Simulation summary

Compound	Case	Method	Remark	Mean phonon-defect scattering rate at 2 THz (mass perturbation only) [ns⁻¹]	Mean phonon-defect scattering rate at 3 THz (mass perturbation only) [ns⁻¹]	Mean phonon-defect scattering rate at 4 THz (mass perturbation only) [ns⁻¹]	Mean phonon-defect scattering rate at 6 THz (mass perturbation only) [ns⁻¹]	Mean phonon-defect scattering rate at 8 THz (mass perturbation only) [ns⁻¹]	Mean phonon-defect scattering rate at 12 THz (mass perturbation only) [ns⁻¹]
3C-CSi	H_{C} defect, neutral, off-center H, 1 unpaired electron, defect concentration 1×10²⁰ cm⁻³	HSE06 (partly with r²SCAN force constants) + T-matrix and Boltzmann transport	the same calculation in r2SCAN missed its lab check; leaves out scattering by the defect's spin or reorientation; from a small supercell, whose images affect the defect strongly	0.0096	0.049	0.15	0.78	2.9	6.4